CuLiS [P63/mmc]; r²SCAN+rVV10; calculated Kane energy of the transition across the least direct gap: 1.82 eV
MoO7TeZn2 [P21]; DFT-r2SCAN; magnetic moment: 0.0 μB/atom